DFT results

| compound | system | theory | result |
|---|---|---|---|
| CHF3 adsorbed on bare Ru(0001) | coverage 0.99 per nm², intact | r²SCAN+rVV10 | net Bader charge of the adsorbate -0.06 e; adsorption-induced work function change -0.05 eV |
| (CH3)3CN on O-precovered Mo(110) (9.1 O/nm²) | supercell area of 1.75 nm² | rev-vdW-DF2 | net Bader charge of the adsorbate -0.72 e; work function change upon adsorption, ΔΦ -0.34 eV; wavenumber of the stiffest harmonic adsorbate mode 3042 cm⁻¹ |